Computed values

Compound  Space group  System  Method  Remark  Result
orthorhombic YLaGe2O7  #74  -  G0W0 with spin-orbit coupling  -  calculated band gap 5.1 eV
hexagonal InPtMg2(11-26)  #194  -  r²SCAN  -  work function 3.8 eV
LiInTe  P4/nmm  (101) surface  r²SCAN+rVV10  -  surface energy 0.3 J/m²
monoclinic Bi3Sn2Ti9K  #12  -  r²SCAN+rVV10  -  density 6.87 g/cm³; cohesive energy 4.34 eV/atom; states at Fermi level 0.606 per eV per atom
tetragonal Zn3Cu2Br8  #81  -  r²SCAN+rVV10  -  density 4.57 g/cm³; energy above competing phases 64 meV/atom; cohesive energy 2.68 eV/atom
AgCo2O4  P2/m  -  r²SCAN  the magnetic order is undecided  magnetic moment 0.1 μB per atom
monoclinic Ir2Sc5O12  #12  -  PBE0  -  largest atomic moment 0.21 μB; magnetisation 0.00 T; lead of parallel spins over the best other order -2 meV per magnetic atom
rhombohedral Al8Fe9Nd2  #166  -  r²SCAN  -  volume 15 Å³ per atom
ilmenite-type PbCaO3  -  -  r²SCAN  -  shear modulus 48 GPa; Young's modulus 127 GPa
rhombohedral Mo8RuMg23O48  #146  -  HSE06  -  volume 10 Å³ per atom
tetragonal In2CaO4  #91  -  r²SCAN  -  magnetic moment 0.0 μB per atom
hexagonal Zn2Mg4As2Te3  #194  neutral Te vacancy  r²SCAN+rVV10  -  change of the net moment by a vacancy 0.00 μB
Li2Ni2B  P4/mbm  -  r²SCAN, for its lowest face  -  surface energy 0.70 J/m²; work function 2.06 eV
orthorhombic Al3AsP2  #36  -  an optimally tuned hybrid with spin-orbit coupling  -  calculated band gap 2.8 eV
orthorhombic WNbMgO6  #18  -  r²SCAN+U  the magnetic order is undecided  magnetic moment 0.1 μB per atom
Mg2Pt7Au  P4/mmm  (115) surface  r²SCAN  -  work function 5.0 eV
Sr6Zn3Ga2Ge2Se16  I213  -  a learned potential, on slabs that it relaxed and DFT didn't  -  mean surface energy of the equilibrium shape, from slabs that a learned potential relaxed and DFT didn't 0.61 J/m²; share of the equilibrium shape on its main form of face, from slabs that a learned potential relaxed and DFT didn't 42 %; flatness of the equilibrium shape, from slabs that a learned potential relaxed and DFT didn't 1; elongation of the equilibrium shape, from slabs that a learned potential relaxed and DFT didn't 1; sphericity of the equilibrium shape, from slabs that a learned potential relaxed and DFT didn't 0.96
monoclinic W3Ti2N5  #8  -  r²SCAN  -  shear modulus 245 GPa; Young's modulus 600 GPa
TlYMgS3  Cmcm  (010) surface  r²SCAN+rVV10  -  semilocal ionisation energy 5.25 eV; semilocal electron affinity 2.55 eV
monoclinic Mn5C2  #15  -  r²SCAN  -  largest atomic moment 3.01 μB; magnetisation 0.20 T; size of the spin polarisation at Fermi level 13 %; lead of parallel spins over the best other order -96.6 meV per magnetic atom
orthorhombic NbSnO3F(101)  #33  -  r²SCAN  -  surface energy 0.6 J/m²
rhombohedral Ta2CBi2  #166  -  r²SCAN+rVV10  -  volume 21 Å³ per atom
trigonal Ta2N3(0001)  #164  -  r²SCAN  -  work function 5.0 eV
orthorhombic ZnNH2F  #19  -  r²SCAN+rVV10  -  volume 9 Å³ per atom